Calculated properties

Q: What does LDA on r2SCAN+rVV10 geometries give for the 180-degree domain wall lying in (010) in ferroelectric Pca21 ZrO2 (with the tetragonal pattern kept and the polar layers in register, at -2% biaxial strain across the polar axis) (remark: not checked against measurements; may be far too low, as this method favours a form midway through the step)?
A: The energy barrier for collective wall migration by one step (O remains in its cation tetrahedron) is 12.4 mJ/m².